PdPt₂Si (space group No. 63) by RPBE (remark: +0.19 eV and +0.34 eV on other faces) => adsorption energy of H less that of OH by RPBE 0.09 eV